Simulation summary

At the r2SCAN+D3(BJ)-ATM level, KRb₂TeH (space group P4/mmm) (+3% uniaxial strain along [100], other dimensions held) shows a computed min. direct gap of 3.094 eV. According to HSE, BeZnSe2 (space group P-4m2) (+2% uniaxial strain along [001], other dimensions held) has a computed min. direct gap of 3.377 eV. According to HSE, CaSrO₂ (space group P4/mmm) (at 4 GPa) has a computed min. direct gap of 4.911 eV. According to DSH, K2NbO3F (space group I4mm) has a computed min. direct gap of 5.792 eV. According to rSCAN, Pb4Sn2SeTe5 (space group P3m1) has a computed min. direct gap of 0.614 eV. At the evGW@r2SCAN level, In₅P₃AsSb (space group Cm) (+2.25% biaxial strain in the (001) plane) shows a computed min. direct gap of 0.456 eV. According to TASK, Sn₃HfS₅Se₃ (space group R3m) has a computed min. direct gap of 1.133 eV. At the HSE level, Al₂InP₂As (space group Cm) shows a computed min. direct gap of 2.386 eV.